Within r2SCAN+rVV10, Y3Pd4Al7 (C2/m) (no spin) is found to have a crystal density of 5.76 g/cm3, a crystal binding energy relative to isolated atoms of 4.90 eV atom⁻¹ and a Fermi-level density of states of 0.47 per eV per atom.
Within r²SCAN, MgCdS2 (P-4m2) is found to have a crystal density of 3.48 g/cm3, a formation energy ΔEcp relative to the most competing phases of 17 meV per atom and a crystal binding energy relative to isolated atoms of 3.40 eV atom⁻¹.
K₃Hg₈In₃ (Immm) was studied in r2SCAN+rVV10, where its crystal density equals 8.86 g/cm3, its formation energy ΔEcp relative to the most competing phases equals 10 meV per atom, its crystal binding energy relative to isolated atoms equals 1.41 eV atom⁻¹ and its Fermi-level density of states equals 0.38 per eV per atom.
Within r2SCAN+U, Sc₁₁W₁₂SbO₄₈ (P2/m) is found to have a crystal density of 7.01 g/cm3 and a formation energy ΔEcp relative to the most competing phases of 23 meV per atom.
LiBiMgO4 (Imma) was studied in r²SCAN, where its crystal density equals 6.03 g/cm3, its formation energy ΔEcp relative to the most competing phases equals 49 meV per atom and its crystal binding energy relative to isolated atoms equals 4.18 eV atom⁻¹.
BaAg₃F₆ (Cmmm) was studied in r²SCAN, where its crystal density equals 5.26 g/cm3, its formation energy ΔEcp relative to the most competing phases equals 57 meV per atom and its crystal binding energy relative to isolated atoms equals 3.64 eV atom⁻¹.
Al₃SiCN₃ (P3m1) was studied in r²SCAN, where its crystal density equals 3.26 g/cm3, its formation energy ΔEcp relative to the most competing phases equals 25 meV per atom and its crystal binding energy relative to isolated atoms equals 5.96 eV atom⁻¹.
Sr₄Zr₃TiO₁₂ (P1̄) was studied in HSE, where its crystal density equals 5.39 g/cm3 and its formation energy ΔEcp relative to the most competing phases equals 14 meV per atom.
Within r2SCAN+D4, SbS (P3̄m1) is found to have a crystal density of 4.90 g/cm3, a formation energy ΔEcp relative to the most competing phases of 81 meV per atom and a Fermi-level density of states of 0.04 per eV per atom.
K₂Ni₂TeO₆ (C2/m) was studied in r2SCAN+U, where its crystal density equals 4.67 g/cm3 and its formation energy ΔEcp relative to the most competing phases equals -36 meV per atom.
Within r²SCAN, BaHf15Ti16Al16 (P-3m1) (no spin) is found to have a crystal density of 7.55 g/cm3, a crystal binding energy relative to isolated atoms of 5.05 eV atom⁻¹ and a Fermi-level density of states of 0.914 per eV per atom.
Ag₁₆PbMg₇Ge₈O₃₂ (I4̄) was studied in r²SCAN, where its crystal density equals 5.92 g/cm3, its formation energy ΔEcp relative to the most competing phases equals 56 meV per atom and its crystal binding energy relative to isolated atoms equals 4.25 eV atom⁻¹.
Li₂₄Nb₇WO₂₈ (P1) was studied in r²SCAN, where its crystal density equals 4.09 g/cm3, its formation energy ΔEcp relative to the most competing phases equals 101 meV per atom and its crystal binding energy relative to isolated atoms equals 5.24 eV atom⁻¹.
Within optB86b-vdW, SrBi₄Te₇ (P3̄m1) is found to have a crystal density of 7.15 g/cm3 and a formation energy ΔEcp relative to the most competing phases of 20 meV per atom.
CaPtSb (F4̄3m) was studied in r2SCAN+rVV10, where its crystal density equals 8.32 g/cm3, its crystal binding energy relative to isolated atoms equals 4.65 eV atom⁻¹ and its Fermi-level density of states equals 0.666 per eV per atom.
Within r²SCAN, Zr₂CN (P4/mmm) is found to have a crystal density of 6.89 g/cm3, a formation energy ΔEcp relative to the most competing phases of 9 meV per atom, a crystal binding energy relative to isolated atoms of 7.47 eV atom⁻¹ and a Fermi-level density of states of 0.24 per eV per atom.
When K2AlF5 (K2AlF5-2, orthorhombic Pbcn) is measured, the density is 2.959 g/cm³ (single crystal, 293 K, X-ray density, single-crystal X-ray diffraction). Within r²SCAN, potassium pentafluoroaluminate (P4/mmm) is found to have a crystal density of 2.59 g/cm3, a formation energy ΔEcp relative to the most competing phases of 10 meV per atom and a crystal binding energy relative to isolated atoms of 4.73 eV atom⁻¹.
Within r²SCAN, BaLa₈CoSi₆O₂₆ (P3) is found to have a crystal density of 5.42 g/cm3, a formation energy ΔEcp relative to the most competing phases of 18 meV per atom and a crystal binding energy relative to isolated atoms of 6.75 eV atom⁻¹.
YRhSi₂ (Cmcm) was studied in r²SCAN, where its crystal density equals 5.83 g/cm3, its formation energy ΔEcp relative to the most competing phases equals 30 meV per atom, its crystal binding energy relative to isolated atoms equals 5.71 eV atom⁻¹ and its Fermi-level density of states equals 0.42 per eV per atom.
CuNb₄Te₂Se₆ (C2/m) was studied in r2SCAN+D4, where its crystal density equals 6.70 g/cm3, its formation energy ΔEcp relative to the most competing phases equals 44 meV per atom and its Fermi-level density of states equals 0.44 per eV per atom.
ordered ZnSe₀.₈S₀.₂ (R3m) was studied in r2SCAN+rVV10, where its crystal density equals 5.14 g/cm3, its formation energy ΔEcp relative to the most competing phases equals 8 meV per atom and its crystal binding energy relative to isolated atoms equals 3.08 eV atom⁻¹.
Within HSEsol, Rb₁₆K₇Rh₈SnCl₄₈ (Cm) is found to have a crystal density of 2.77 g/cm3 and a formation energy ΔEcp relative to the most competing phases of 19 meV per atom.
Within r²SCAN, Ag₆Au₇ (R3̄m) is found to have a crystal density of 13.92 g/cm3, a formation energy ΔEcp relative to the most competing phases of 86 meV per atom, a crystal binding energy relative to isolated atoms of 3.16 eV atom⁻¹ and a Fermi-level density of states of 0.25 per eV per atom.
In the lab, CaCrO4·H2O (Pbca) shows a density of 2.79 g/cm³. CaCrO4·H2O (Pbca) was studied in r²SCAN, where its crystal density equals 2.84 g/cm3, its formation energy ΔEcp relative to the most competing phases equals 8 meV per atom and its crystal binding energy relative to isolated atoms equals 4.74 eV atom⁻¹.